DFT results

crystal, symmetry, case, theory, volume [Å³/atom]
WTa3C4, Pm-3m, -, TM, 10.8
Sr10N4SeS3, P1, under biaxial strain of -3% in the (010) plane, r²SCAN+D3(BJ), 24.0